When the (11-20) surface plane of lanthanum palladium phosphide (LaPdP) (P6<sub>3</sub>/mmc) (d<sub>slab</sub> = 8.5 Å) is calculated with DFT (PBEsol), the density of states N(E) averaged over approximately E<sub>F</sub> ± 0.2 eV is 0.365 states/eV per atom.
When the (100) surface of Pd7CuAs2 (I4/mmm) (7.9 Å film) is calculated with DFT (PBEsol), the density of states N(E) averaged over approximately E<sub>F</sub> ± 0.2 eV is 0.578 states/eV per atom.
We ran DFT (PBEsol) on the (110) surface plane of ScAuCuGa intermetallic (F-43m) (d<sub>slab</sub> = 4.5 Å) and found that its density of states N(E) averaged over approximately E<sub>F</sub> ± 0.2 eV is 0.498 states/eV per atom.
We ran hybrid DFT (HSE06) on a (110) film of Au8Ag (about 12 Å thick ({100} on the underlying cubic axes), with Cu for the outermost Au) and found that its density of states N(E) averaged over approximately E<sub>F</sub> ± 0.2 eV is 0.254 states/eV per atom.
When a (110) slab of Ti<sub>5</sub>In<sub>4</sub> intermetallic (≈7 Å thick, In → Pb substitution at the outermost In sites) is calculated with rev-vdW-DF2, the density of states N(E) averaged over approximately E<sub>F</sub> ± 0.2 eV is 1.208 states/eV per atom.
We ran DFT (PBEsol) on a (11-20) slab of yttrium carbide (Y<sub>2</sub>C) (≈7 Å thick, Y → Lu substitution at the outermost Y sites) and found that its density of states N(E) averaged over approximately E<sub>F</sub> ± 0.2 eV is 0.837 states/eV per atom.
We ran DFT (PBEsol) on the (110) surface plane of Ti<sub>2</sub>MoAu intermetallic (P4/mmm) (d<sub>slab</sub> = 6.8 Å) and found that its density of states N(E) averaged over approximately E<sub>F</sub> ± 0.2 eV is 1.071 states/eV per atom.
We ran hybrid DFT (HSE06) on the (110) surface plane of MgHfZn<sub>2</sub> intermetallic (Fm-3m) (d<sub>slab</sub> = 9.1 Å) (remark: doubtful) and found that its density of states N(E) averaged over approximately E<sub>F</sub> ± 0.2 eV is 0.462 states/eV per atom.
We ran r2SCAN+SOC on the (110) surface plane of RuIr<sub>5</sub> intermetallic (P4/mmm) (d<sub>slab</sub> = 7.6 Å) and found that its density of states N(E) averaged over approximately E<sub>F</sub> ± 0.2 eV is 1.190 states/eV per atom.
When the (100) surface plane of palladium zinc silicide (Pd<sub>5</sub>Zn<sub>2</sub>Si) (Pbam) (d<sub>slab</sub> = 13.4 Å) is calculated with HSE12s, the density of states N(E) averaged over approximately E<sub>F</sub> ± 0.2 eV is 0.250 states/eV per atom.
When the (001) surface plane of barium silver oxide (Ba<sub>2</sub>AgO<sub>4</sub>) (I4/mmm) (d<sub>slab</sub> = 12.9 Å) is calculated with DFT (LDA), the density of states N(E) averaged over approximately E<sub>F</sub> ± 0.2 eV is 0.562 states/eV per atom.
When the (0001) surface plane of PtCu<sub>3</sub> intermetallic (P6<sub>3</sub>/mmc) (d<sub>slab</sub> = 10.6 Å) is calculated with r2SCAN+SOC (remark: doubtful), the density of states N(E) averaged over approximately E<sub>F</sub> ± 0.2 eV is 0.412 states/eV per atom.
We ran DFT (PBEsol) on SrRh<sub>2</sub>SiAs (I4mm) and found that its density of states N(E) averaged over approximately E<sub>F</sub> ± 0.2 eV is 0.525 states/eV per atom, its arithmetic mean of the Voigt and Reuss shear moduli is 62.77 GPa, its modulus of elasticity (Hill average) is 155.1 GPa, its C<sub>11</sub> is 195.4 GPa, its C<sub>12</sub> is 70.80 GPa and its C<sub>13</sub> is 67.95 GPa.
We ran TM on MnFeAl<sub>4</sub> intermetallic (P4/mmm) and found that its density of states N(E) averaged over approximately E<sub>F</sub> ± 0.2 eV is 0.250 states/eV per atom, its spin polarization near the Fermi level is -82.89 % and its maximum site-projected spin moment is 1.122 Bohr magnetons.
We ran DFT (r2SCAN) on the (100) surface of PdAg5 (Cmmm) (6.1 Å film) and found that its density of states N(E) averaged over approximately E<sub>F</sub> ± 0.2 eV is 0.308 states/eV per atom.
When CoNi<sub>2</sub>Cu intermetallic (I4/mmm) is calculated with DFT (PBEsol), the density of states N(E) averaged over approximately E<sub>F</sub> ± 0.2 eV is 1.132 states/eV per atom, the Fermi-surface average of v<sub>F</sub> is 2.539 10⁵ m/s, the spin polarization near the Fermi level is -70.49 % and the maximum site-projected spin moment is 1.657 Bohr magnetons.
When the (110) surface of AgCuSn (F-43m) (4.3 Å film) is calculated with DFT (r2SCAN), the density of states N(E) averaged over approximately E<sub>F</sub> ± 0.2 eV is 0.640 states/eV per atom.
When the (010) surface plane of ytterbium platinum germanide (YbPtGe) (Pnma) (d<sub>slab</sub> = 6.5 Å) is calculated with DFT (r2SCAN) (remark: doubtful), the density of states N(E) averaged over approximately E<sub>F</sub> ± 0.2 eV is 2.076 states/eV per atom.
When the (010) surface of PdNiGe2 (P21/m) (5.3 Å film) is calculated with hybrid DFT (HSE06), the density of states N(E) averaged over approximately E<sub>F</sub> ± 0.2 eV is 0.278 states/eV per atom.
When CoGa2Al6 (P-62m) is calculated with r2SCAN+rVV10, the density of states N(E) averaged over approximately E<sub>F</sub> ± 0.2 eV is 0.243 states/eV per atom.
We ran DFT (r2SCAN) on a 2D sheet of Hf<sub>3</sub>VS<sub>4</sub>Se<sub>4</sub> (Pm) (layer count 1) and found that its density of states N(E) averaged over approximately E<sub>F</sub> ± 0.2 eV is 0.160 states/eV per atom, its spin polarization near the Fermi level is 75.48 % and its maximum site-projected spin moment is 1.236 Bohr magnetons.
When the (0001) surface plane of Au<sub>2</sub>In<sub>3</sub> intermetallic (P6<sub>3</sub>/mmc) (d<sub>slab</sub> = 19.9 Å) is calculated with hybrid DFT (HSE06) (remark: doubtful), the density of states N(E) averaged over approximately E<sub>F</sub> ± 0.2 eV is 0.362 states/eV per atom.
We ran hybrid DFT (HSE06) on the (001) surface of Au5Ag6Cu (Immm) (18.1 Å film) and found that its density of states N(E) averaged over approximately E<sub>F</sub> ± 0.2 eV is 0.221 states/eV per atom.
When Ba<sub>8</sub>La intermetallic (I4/mmm) is calculated with DFT (PBEsol), the density of states N(E) averaged over approximately E<sub>F</sub> ± 0.2 eV is 1.655 states/eV per atom, the arithmetic mean of the Voigt and Reuss shear moduli is 6.03 GPa, the modulus of elasticity (Hill average) is 14.93 GPa, the C<sub>11</sub> is 22.71 GPa, the C<sub>12</sub> is -1.67 GPa and the C<sub>13</sub> is 7.47 GPa.